DFT results

According to a mean-field microkinetic model on RPBE//rev-vdW-DF2 (worse than guessing on published processes), thermal ALD of Ru on Ru(0001) using RuOF₄ and CH₃CH(CH₃)OH (doses: 10 Pa for 2 s then 100 Pa for 10 s, with 5 s purges) (remark: this model missed its lab check; etching; that may be false, as this functional puts deposition too far uphill; not yet steady; etching may be this functional's error) has a net GPC (Ru, 400 °C) of -1.6 atoms/nm².